DFT results

Calculations on C on O's site next to Nb on Hf's site in monoclinic HfO2 in P21/c (charge -2, spin 1/2, on the O site with 4 Hf at a mean 2.20 Å, about C1 symmetry, nucleus: Hf with 6 O at 2.08 to 2.29 Å and 1 C at 2.17 Å, 3.88 Å from the atom with the most spin) with DD-PBE0 on HSE06 geometries yield a net spin on the atom (in its Voronoi cell) of 0.015 electrons.
Calculations on C on Si's site next to F on C's site in 4H-SiC in P63mc (on the hexagonal site of Si and the quasi-cubic site of C, and after taking an electron on the hexagonal site of C and the hexagonal site of Si, net spin 1 μB at charge -2 and 0 μB at charge -3, in a metastable form at charge -3) with HISS (remark: one charge is never the lowest (negative U); this method missed its lab check) yield a transition level above valence band (-2/-3) of 3.51 eV and a transition level below conduction band (-2/-3) of 0.17 eV.
Calculations on the band of the antisymmetric N-H stretch of NH2 bonded to Ge (one mode per cell) at the reacting site after the step NH3(g) → NH2* + H* (at neighbouring atoms of two dimers in one row (bare Ge and bare Ge)) on clean, 2×1-reconstructed (001) face of silicon (2.4 nm² cell) with rev-vdW-DF2 (remark: the product may have lower forms) yield a mean length of the stretching bonds of 1.025 Å.
Calculations on an ordered monolayer of the thiol C12H23F3S (R-SH → RS* + ½ H2, R = 12,12,12-trifluorododecyl) on bare Ta(110) (3.72 molecules per nm², 2 per cell) with rev-vdW-DF2 yield a number of gauche bonds in the tails of 0 per cell, a mean number of bonds to the surface of 4 per molecule and a mean bond length from the molecule's S to the surface's Ta of 2.59 Å.